## monoclinic hafnium oxide, Ba-on-Hf substitution neighboring H in an interstitial position, total magnetic moment 0 μB for q = +1 and 1 μB for q = 0
DD-r2SCAN + one-dimensional multiphonon theory with HSE06 coupling results
remark: one charge is never the lowest (negative U); the host also self-traps holes; from an extrapolated curve; such values missed their lab check badly, and real capture can be far faster
hole trapping cross-section at 300 K, direct multiphonon mechanism, trap charge 0 before capture: 4.4e-17 cm²

## restructured low-cristobalite SiO<sub>2</sub>(101) carrying NH<sub>2</sub>, after uptake of 1.2 HF nm⁻², removal of one surface atom as H2O(g), 1.63 nm² supercell
RPBE//r2SCAN+rVV10 results
remark: not checked against measurements; an upper bound; the surface is metastable, as it has a lower form
removal energy at the easiest site found, with any ligands taken from the surface: 3.64 eV

## β-Si<sub>3</sub>N<sub>4</sub>(0001) surface terminated with 6.0 NH<sub>2</sub> and 6.0 NH per nm², band of the rock of NH2 bonded to Si (one mode per cell) at the reacting site before the step N-H* + N-HfCl3* → (N)2HfCl2* + HCl (earlier: HfCl4 binds at N-H and loses Cl as HCl), 1.5 nm² surface cell
PBEsol results
remark: not checked against measurements; less sure, as it couples to atoms that were held; rough, from few k-points
IR intensity per cell summed over both in-plane directions: 280 km/mol

## initially bare α-Al2O3(1-102), after adsorbing 0.8 HF per nm², 1.22 nm² cell
RPBE//r2SCAN+rVV10 results
change in vacuum level on surface modification, aligned to the potential in the slab interior: 0.28 eV

## Y-doped polar orthorhombic HfO<sub>2</sub> (Pca2₁) with Y on 6.25% of cation sites and charge-compensating vacancies on 1.56% of O sites, (111) layer under equibiaxial strain of -2%, one Hf<sub>30</sub>Y<sub>2</sub>O<sub>63</sub> special quasi-random cell, domain-wall-free switching with interchange of spacer and polar sublayers
r2SCAN+rVV10 results
average anion displacement relative to the cations: 0.564 angstrom
anion effective charge Z<sub>eff</sub> averaged over its displacement: -1.96 e

## Pd2Si in P-62m, La on Si's site, the lowest of the inequivalent sites
optB86b-vdW on r2SCAN geometries results
remark: not checked against measurements
defect formation energy of dissolved La, chemical potentials fixed by bulk La and bulk Si: 0.78 eV

## ligand redistribution SnCl<sub>2</sub>(g) + SiH<sub>2</sub>I<sub>2</sub>(g) → SnClI(g) + SiH<sub>2</sub>ClI(g)
PW6B95-D3(BJ)//ωB97X-D3(BJ) results
remark: not checked against measurements
enthalpy of the singlet transition state relative to the separated reactants at 298 K: 23.8 kJ/mol

## the gas-phase protolysis ZrCl4 + CH3CH2OH → Zr(CH3CH2O)Cl3 + HCl
r2SCAN-D4//ωB97X-D3(BJ) results
remark: the same calculation in ωB97M-V missed its lab check on transition metals' reaction enthalpies
enthalpy change from reactants to products at 298 K: -7.6 kJ/mol

## supported Pd_2 cluster on Mo(110) with a half-monolayer (2×1) adlayer of O in 3-fold hollows, most stable isomer identified, with any surface reaction
r2SCAN+rVV10 results
remark: may include a change of the surface itself; it reacts with the surface, and a lower structure may well be missing
minimum Pd-Pd interatomic distance in the cluster: 2.94 angstrom
minimum distance to surface Mo atoms: 2.49 angstrom
net Bader charge of the cluster: -0.81 e
net spin magnetisation of the cluster by Hirshfeld partitioning: 0.0 μ_B
E<sub>adh</sub> (vs. isolated cluster at its as-adsorbed geometry, positive if bound): 7.33 eV

## alpha-aluminum fluoride in R-3c, Mn in an interstitial position
HSE06 results
remark: a lower state may be missing; this method missed its lab check on levels
emission FWHM at 300 K for hole capture in charge state +1: 0.80 eV

## La-doped polar orthorhombic ZrO<sub>2</sub> (Pca2₁) with La on 6.25% of cation sites and charge-compensating vacancies on 1.56% of O sites, (001) layer under equibiaxial strain of -3%, one Zr<sub>30</sub>La<sub>2</sub>O<sub>63</sub> special quasi-random cell, domain-wall-free switching with interchange of spacer and polar sublayers
HSE06 on r2SCAN+rVV10 geometries results
remark: not checked against measurements
switching barrier E<sub>b</sub>: 45.5 meV per formula unit

## N_O defect near the interface between amorphous Al<sub>2</sub>O<sub>3</sub> and the amorphous InGaZnO<sub>4</sub> beneath it, 5.2 Å from interface 2 in a-Al<sub>2</sub>O<sub>3</sub>, coordinated by 3 Al
HSE06 results
remark: one site in one model
net spin magnetic moment in charge state 0: 1 μ_B
N–Al bond length, the shortest bond of the N atom, in charge state 0: 1.793 angstrom
intrinsic atomic orbital charge, N atom, q = 0: -0.78 e
largest Hirshfeld atomic magnetic moment, on N, in charge state 0: 0.72 μ_B

## fluorinated monoclinic ZrO2(001), with 7.5 bridging F per nm², etch step *ZrF2 + HCl(g) → *ZrF2-Cl + H (on 1 O) (HCl splitting its H-Cl bond), cell area 1.07 nm²
RPBE//r2SCAN+rVV10 results
remark: not checked against measurements
E(product) − E(separated reactants): -0.47 eV

## rocksalt-structured AlN with 8.33% of its cation sites taken by Li and 8.33% by P, zero external stress, random alloy modelled by one Al<sub>40</sub>Li<sub>4</sub>P<sub>4</sub>N<sub>48</sub> SQS
r2SCAN+rVV10 results
remark: not checked against measurements
unit-cell dimension a: 4.022 angstrom

## amorphous phase of In-Ga-Zn-O with 5:1:3 cation stoichiometry, O atom (bonded to 2 In and 2 Zn; 3.43 Å from the defect) at interstitial H (charge -1; as a hydroxyl; nearest metals Zn at 2.5 Å, Zn at 2.8 Å, In at 2.8 Å, In at 2.8 Å and Zn at 2.8 Å)
LAK on r2SCAN geometries results
remark: such values missed their lab check; a learned potential made the glass; it may ionize in a larger cell; metals trap two of the electrons, and in HSE06 such forms are almost never as stable as charge +1; includes a lasting rearrangement of the glass; the sign means little, as η is near 1
¹⁷O NMR quadrupolar coupling parameter C_Q: -2.37 MHz

## subsurface C interstitial in Ti(0001), C coverage of 1.9 atoms/nm², most favorable site at most 2.15 Å beneath the surface
rev-vdW-DF2 results
remark: magnetic, but relaxed without spin
lowest of the three C normal-mode frequencies in a rigid host: 579 cm-1
middle of the three vibrational frequencies of C (host atoms fixed): 580 cm-1
largest of the three carbon vibration frequencies in the rigid-lattice approximation: 620 cm-1

## TaSi2 in P6222, free-standing 0.59 nm diameter [2-1-10] nanowire, 9 atoms per repeat, as Ta3Si6
PBEsol on rescaled r2SCAN geometries results
remark: partly reconstructed from the ideal cut
DOS at E<sub>F</sub>: 0.153 states/(eV atom)

## gas-phase proton-transfer reaction Nb(CH<sub>3</sub>)<sub>3</sub>Cl<sub>2</sub> + CH<sub>3</sub>OH → Nb(CH<sub>3</sub>O)(CH<sub>3</sub>)<sub>2</sub>Cl<sub>2</sub> + CH<sub>4</sub>
CCSD(T)//ωB97X-D3(BJ) results
remark: the same calculation in ωB97M-V missed its lab check on activation energies; its basis overbinds saddles with such heavy atoms, so the barrier is probably too low
enthalpy of the singlet transition state relative to the separated reactants at 298 K: 23.0 kJ/mol

## (CH3)2NNH2* on Cl-precovered Rh(111), 6.0 Cl nm⁻², 1.01 nm² cell
optB88-vdW//rev-vdW-DF2 results
remark: the same calculation in rev-vdW-DF2 missed its lab check on clean surfaces
adsorption energy ΔE<sub>ads</sub> (exothermic negative): -1.69 eV
ΔE<sub>ads</sub> relative to the clean surface (positive = weaker adsorption): 0.03 eV

## Ti<sub>3</sub>SiC<sub>2</sub> (titanium silicon carbide) in P6<sub>3</sub>/mmc, vacancy-mediated migration of K, Si-site substitutional–vacancy pair, vacancy also on the Si site
PBEsol on r2SCAN geometries results
remark: not checked against measurements; activation energies built on it missed their lab check
migration barrier within the (001) plane: 0.92 eV
energy of the highest solute–vacancy exchange transition state above the lowest-energy solute–vacancy pair: 0.46 eV

## WC (tungsten carbide) in P-6m2, vacancy-mediated migration of Sn, W-site substitutional–vacancy pair, vacancy also on the W site
RPBE on r2SCAN geometries results
remark: the same calculation in r2SCAN missed its lab check
activation energy of diffusion at a fixed vacancy concentration: 3.17 eV

## 7-cation-layer free-standing (0001) slab of hexagonal wurtzite ZnO (P63mc), p(2×2), +P face capped with 2 OH⁻ and −P face with 2 H⁺, 1 Mg on Zn sites per 36 Å², dopants in the central layers
LDA on r2SCAN+rVV10 geometries results
remark: not checked against measurements
solution energy (taking up rock-salt MgO and giving off wurtzite ZnO): 0.259 eV per Mg

## one In adatom at the triangular-microfaceted B step of the Pd(111) surface
transition-state theory on r2SCAN+rVV10 with PBEsol's prefactor results
remark: this method missed its lab check on barriers; the slab's magnetism may be an artefact
downhill hop rate across the step edge, per path, 25 °C: 78000 s⁻¹
downhill hop rate across the step edge, per path, 100 °C: 2.2e+06 s⁻¹
downhill hop rate across the step edge, per path, 250 °C: 1e+08 s⁻¹
downhill hop rate across the step edge, per path, 400 °C: 8.5e+08 s⁻¹

## an N vacancy with added 2 H near the interface of SiO2 on the polar faces of GaN, 1.3 Å into the GaN from interface 1, the Ga face, (0001), of GaN against SiO2
HISS results
remark: one site in one model; a metastable level in HSE06; the same calculation in HSE06 missed its lab check
E(0/-1) − E<sub>V</sub>, with E<sub>V</sub> of GaN: 2.81 eV

## 4H-silicon carbide in P6<sub>3</sub>mc, Ti-on-Si substitution neighboring N in an interstitial position, 4H polytype, charge 0, spin 1/2, on the quasi-cubic site of Si, about Cs symmetry, nucleus: Si with 1 N at 1.67 Å and 3 C at 1.85 to 1.86 Å, 1.67 Å from the atom with the most spin
DD-PBE0 on HSE06 geometries results
remark: the isotropic part lacks core polarization
²⁹Si isotropic hyperfine coupling constant: 18.8 MHz
b(²⁹Si) (A∥ = a + 2b): 0.28 MHz

## C(CH)CHCHCHCH ring adsorbed on the silicon-terminated (210) face of HfSi (axes ordered b < c < a)
rev-vdW-DF2 results
remark: this method missed its lab check
energy of formation from CH<sub>4</sub>(g) and H<sub>2</sub>(g): 6.01 eV

## Ge4Se3S in P-1, interstitial Ru, an ordered alloy
r2SCAN+rVV10 with HSE06 band edges results
remark: a lower state may be missing; less sure for a partly filled d or f shell; a charge may not be stable
charge-state transition level (+2/+1) referenced to the VBM: 0.45 eV
charge-state transition level (+2/+1) under the CBM: 1.01 eV
charge-state transition level (+1/0) referenced to the VBM: 0.55 eV
donor ionization energy (+1/0): 0.90 eV
acceptor ionization energy (0/-1): 0.73 eV
charge-state transition level (0/-1) under the CBM: 0.72 eV

## protonolysis reaction PtF<sub>6</sub> + (CH<sub>3</sub>)<sub>3</sub>CNH<sub>2</sub> → Pt((CH<sub>3</sub>)<sub>3</sub>CNH)F<sub>5</sub> + HF in the gas phase
transition-state theory with Eckart tunneling on ωB97M-V//ωB97X-D3(BJ) results
remark: this method missed its lab check on rates; in ωB97M-V at 300 °C it's limited by collisions, so only an upper bound; overstated, as the saddle lies below the reactants; strong spin-orbit coupling is left out
log₁₀ reaction probability per collision (100 °C, high-pressure limit): 0.0
log₁₀ reaction probability per collision (200 °C, high-pressure limit): 0.0
log₁₀ reaction probability per collision (300 °C, high-pressure limit): 0.0
log₁₀ reaction probability per collision (400 °C, high-pressure limit): 0.0

## the gas-phase protolysis Ru(CH3)Cp(CO)2 + CH3CH2OH → Ru(CH3CH2O)Cp(CO)2 + CH4
ωB97X-D3(BJ) results
Ru–C interatomic distance for the bond that reacts in the first reactant: 2.12 angstrom
Mayer bond order of the reacting Ru-C bond in the first reactant: 0.94
Hirshfeld charge of Ru in the first reactant: 0.33 e
H–O interatomic distance for the bond undergoing reaction in the second reactant: 0.96 angstrom
Mayer bond order (MBO) of the reactive H–O bond in the second reactant: 0.98

## CH<sub>3</sub>NCCH<sub>2</sub> adsorbate on Al/Cu-terminated η2-CuAl(001) slab (axes b < c < a)
optB88-vdW//rev-vdW-DF2 results
remark: the same calculation in rev-vdW-DF2 missed its lab check on binding energies
harmonic ΔG<sub>ads</sub> at 200 °C, 10 Pa: -1.42 eV
harmonic ΔG<sub>ads</sub> at 300 °C, 10 Pa: -1.12 eV
harmonic ΔG<sub>ads</sub> at 400 °C, 10 Pa: -0.82 eV

## Ru<sub>24</sub>Mo<sub>36</sub>N<sub>40</sub> with an amorphous structure, static configuration from a melt quench
PBEsol + Kubo-Greenwood results
remark: the same calculation in r2SCAN missed its lab check on glasses; a learned potential made the glass
ρ<sub>0</sub>: 191 μΩ cm

## interstitial Na in amorphous GeSe, E<sub>F</sub> = E<sub>g</sub>/2 above the VBM
HSE06 on r2SCAN geometries results
remark: not checked against measurements; a learned potential made the glass
most stable charge state: 1 e